Calculated properties

HSE06@PBE predicts that an orthorhombic barium dichloride(001) slab (4.7 Å slab) has an electron affinity of 1.6 eV.

PBEsol predicts that an InGaSb₂(11-20) slab (P3m1) (4.4 Å slab) has an electron affinity of 3.8 eV.

LDA gives an isolated sheet of InGaSSe (R3m) (2-layer stack) (remark: doubtful) an electron affinity of 4.6 eV.

PBE predicts that the (100) surface of Pb4SnSe5 (I4/mmm) (4.3 Å film) has an electron affinity of 3.2 eV.

PBEsol predicts that an elemental silicon(110) slab (H-passivated thin film, t = 7.7 Å) has an electron affinity of 3.6 eV.

optB88-vdW predicts that an isolated sheet of aluminium trichloride (C2/m) (2-layer stack) has an electron affinity of 2.8 eV.

HSE06@PBE predicts that an InAlPAs(11-20) slab (P3m1) (4.1 Å slab) has an electron affinity of 3.4 eV.

HSE06 predicts that an isolated sheet of Sc₂Ge₂S₅ (P-3m1) (2-layer stack) has an electron affinity of 4.8 eV.